| compound | space group | case | functional | remark | result |
|---|---|---|---|---|---|
| La2CuAu3Sn4 | P-4m2 | -0.8% biaxial strain in the (110) plane | r2SCAN | - | unit-cell parameter a 4.595 angstrom; lattice constant c 11.21 angstrom; density 9.870 g cm⁻³; mean nearest-neighbour (NN) spacing 2.840 angstrom; minimum distance from Sn to its nearest neighbors 2.640 angstrom; distance from Sn to its farthest first-shell neighbor 2.791 angstrom |
| LaTa2Fe3 | P4/mmm | spins ferromagnetic | r2SCAN | doubtful: it includes the strain energy of another functional's geometry | enthalpy of formation 0.2 eV atom⁻¹ |
| Sc6IrCo5 | Cmmm | +4.5% uniaxial strain along [001], other dimensions held | r2SCAN | - | computed VBM–CBM gap 0.0 eV |
| Be2Ge2P3Bi | C2 | - | WC | doubtful: the gap is so narrow that the bands may be inverted | directional harmonic mean hole mass ⟨1/mh*⟩⁻¹ 0.181 m₀ |
| Rb2K2AgAuSb2 | Pm | - | PET-MAD-S 1.6 (machine-learned potential) | - | G_Hill 9.18 GPa; Young's modulus E in the Hill approximation 23.54 GPa; Poisson's ratio (Voigt–Reuss–Hill average) 0.282; longitudinal sound speed in the polycrystalline material 2.561 km/s; vt (polycrystal) 1.411 km/s; Debye temperature derived from elastic moduli 141.9 K |
| CoCu | Pm-3m | at 10 GPa | r²SCAN+rVV10 | - | computed VBM–CBM gap 0.0 eV |
| In2Sn | Fm-3m | - | PET-OMat-S (machine-learned potential) | - | lowest optical phonon frequency at Γ (imaginary shown as negative) 81.25 cm^-1 |
| La7YO12 | Pm | - | r2SCAN | - | volume per atom 15 Å³/atom |
| WMo2Al8 | C2/m | - | r2SCAN | - | unit-cell parameter a 9.149 angstrom; cell length b 3.638 angstrom; lattice constant c 10.02 angstrom; density 5.999 g cm⁻³; mean nearest-neighbour (NN) spacing 2.620 angstrom; conventional-cell β 101.0 degrees |
| K2ZrTaO6 | Fm-3m | - | LDA | - | bulk elastic modulus 180 GPa |
| Sr2Cu2Al | R-3m | - | HSE06 | doubtful: it includes the strain energy of another functional's geometry | enthalpy of formation -0.2 eV atom⁻¹ |
| MnNi3Pt | I4mm | on the lattice of MnNi3Co | PBEsol | - | net magnetization 0.5 μ_B/atom |
| TaCu2 | Fd-3m | +0.8% biaxial strain in the (110) plane | r2SCAN | - | volume per atom 14 Å³/atom |
| Co3PtCu | R3m | at 2.5 GPa | TM | - | net magnetization 1.1 μ_B/atom |
| CuS (copper(II) sulfide) | P21/c | on the lattice of AuS | r2SCAN | - | mean nearest-neighbour (NN) spacing 2.211 angstrom; average first-shell bond length around the Cu site 2.303 angstrom |
| Hf3ZrS2Se6 | P3m1 | - | MACE-MPA-0+D3(BJ) (machine-learned potential) | - | elastic stiffness coefficient c44 10.09 GPa; Poisson's ratio (Voigt–Reuss–Hill average) 0.211 |
| Sc5In2N7 | C2/m | C2/m order with 33% unlike pairs | HSEsol | doubtful: it includes the strain energy of another functional's geometry | total energy with respect to the C2/m configuration with 38% unlike-atom pairs 0.475 meV atom⁻¹ |
| Mn3Ni7 | C2/m | - | r2SCAN | not the ground state | volume per atom 11 Å³/atom |
| VFeCoSi | P4222 | - | PET-OMat-S (machine-learned potential) | without LO-TO splitting | ω_max(Γ) 390 cm^-1 |
| Nb4Ga3Al | Pmm2 | - | optB86b-vdW | - | computed VBM–CBM gap 0.0 eV |
| CH7Ga3O | P-1 | - | LDA | doubtful | directional harmonic mean hole mass ⟨1/mh*⟩⁻¹ 0.773 m₀ |
| MnCo3Ga2 | P-3m1 | +2.4% uniaxial strain along [1-100], other dimensions held | r2SCAN | - | density of states N(E) averaged over approximately EF ± 0.4 eV 0.635 states/eV per atom; largest on-site spin moment 3.316 μ_B; strain energy per atom 6.571 meV atom⁻¹; stress along the uniaxial loading direction (positive for tension) 7.266 GPa |
| Ge4Se3Te | Pm | - | HSE06 | - | computed min. direct gap 1.047 eV |
| Al5GaPBi2Sb3 | Cm | - | B1WC | - | computed min. direct gap 0.842 eV |